DFT results

* YMg2SiGe in Cmmm, 1 + 1 superlattice: DFT (r2SCAN) mean distance from Si to its 5 nearest neighbours 2.640 Å